Calculated properties

formula, space group, theory, shear modulus [GPa], Young's modulus [GPa], Poisson ratio, density [g/cm³], hydrostatic bulk modulus [GPa], universal anisotropy index
Mg2ZrNi9, R-3m, r2SCAN, 76.6, 199, 0.30, 7.33, 165, 0.23